Calculations on Ag2Ni5 [I4/mmm] with hybrid DFT (HSE06) (remark: doubtful: the cell isn't fully relaxed) yield a calculated electronic band gap of 0.00 eV.
With PBEsol+SOC, we obtain for V2Co3 [I4/mmm] (under an applied pressure of 16 GPa) a DOS near E_F (about ±0.2 eV) of 0.976 states/eV per atom, a max. atomic spin moment m_s of 1.068 μ_B and a largest single-atom μ_orb (magnitude) of 0.044 μ_B.